Computed values

DFT (PBE) run on tetragonal LiO2V [I4_1/amd], under uniaxial strain of -2.4% in the [110] direction finished: lattice constant a = 5.765 Å, lattice constant c = 8.406 Å, density = 4.276 g/cm³, mean distance to the nearest neighbour = 2.000 Å, shortest distance from V to its first shell of neighbours = 1.995 Å, longest distance from V to its first shell of neighbours = 2.059 Å; vs lab value: unstrained LiO2V (R-3m): density = 4.4 g/cm³
TPSS run on h-boron nitride, +1% biaxial strain parallel to (0001) finished: mean electron effective mass = 0.52 m_e
DFT (PBEsol) run on orthorhombic GeSi3 [Pmm2], under an applied pressure of 2 GPa finished: lattice constant a = 3.863 Å, lattice constant b = 11.59 Å, lattice constant c = 5.447 Å, density = 3.205 g/cm³, mean distance to the nearest neighbour = 2.350 Å, shortest distance from Si to its first shell of neighbours = 2.335 Å
HSE06@PBE run on orthorhombic AlGaInN3 [Cmc2_1], under an applied pressure of 5 GPa finished: calculated band gap = 2.7 eV
DFT (PBE) run on BaSrHfTiO6 [F-43m] finished: formation energy = -3.2 eV/atom
AM05 run on rhombohedral Ca4O6Pd [R-3c] finished: calculated smallest direct gap = 1.820 eV
LAK run on triclinic CuMnO2 [P-1], under an applied pressure of 2.5 GPa finished: net magnetic moment = 0.0 μB/atom
PET-OMAD-S (machine-learned potential) run on SbGaPAs [R3m] finished: elastic constant C11 = 77.64 GPa, elastic constant C12 = 29.63 GPa, elastic constant C13 = 18.24 GPa, elastic constant C33 = 46.22 GPa, elastic constant C44 = -12.17 GPa
revPBE run on monoclinic AlGaSe3 [C2/m], under an applied pressure of 0.5 GPa finished: calculated smallest direct gap = 0.282 eV
DFT (PBEsol) run on antiperovskite Ca3NBi [Pm-3m] finished: hole mass (harmonic mean over directions) = 0.113 m_e
PET-OMat-S (machine-learned potential) run on trigonal Al2GaN4Sc [P3m1], -1% biaxial strain parallel to (0001) finished: volume = 12 Å³/atom
DFT (PBEsol) run on monoclinic AgIn [Pm], -1.6% biaxial strain parallel to (001) (remark: doubtful: the cells may differ in a second way, such as a distortion that only some of them made, so their differences needn't come from the stated change) finished: volume = 20 Å³/atom
DFT-LDA run on spinel mercury chromium sulfide, under uniaxial strain of -2% in the [001] direction finished: net magnetic moment = 0.9 μB/atom; vs lab value: unstrained HgCr2S4 (spinel, Fd-3m): saturation moment per atom = 0.764 μB
vdW-DF run on rhombohedral Hf2O10Ti2Zr [R3m] finished: calculated smallest direct gap = 1.878 eV
DFT-LDA run on cubic BST50 [Fm-3m] finished: lattice constant a = 7.818 Å, density = 5.791 g/cm³, mean distance to the nearest neighbour = 2.116 Å
WC run on monoclinic AlAs3GaIn [Cm] (remark: doubtful: it includes the strain energy of another functional's geometry) finished: formation energy = -0.3 eV/atom